| Crystal | Symmetry | Theory | Result |
|---|---|---|---|
| Eu (europium) | Cmme, #67 | DFT-r2SCAN | mean Bader charge on europium atoms 0.00 e |
| Pd$_{4}$Cu$_{3}$Al$_{2}$ | P$\bar{3}$m1, #164 | DFT-r2SCAN | mean Bader charge on palladium atoms -0.97 e; mean Bader charge on copper atoms 0.04 e; mean Bader charge on aluminum atoms 1.88 e |
| Cr8N | P42/mnm | DFT-r2SCAN | mean Bader charge on chromium atoms 0.20 e; mean Bader charge on nitrogen atoms -1.64 e |
| Y$_{2}$NiPt | Pmc2$_{1}$, #26 | DFT-r2SCAN | mean Bader charge on yttrium atoms 1.62 e; mean Bader charge on nickel atoms -1.26 e; mean Bader charge on platinum atoms -1.99 e |